Task: estimate the HSE12 result for the Al3Co2Ru(1 1 0) surface (#123) (8.2 Å film) (remark: doubtful: the cells may be in different spin or electronic states, so their differences needn't come from the stated change).
Answer: density of states within about 0.2 eV of the Fermi energy 0.297 states/eV per atom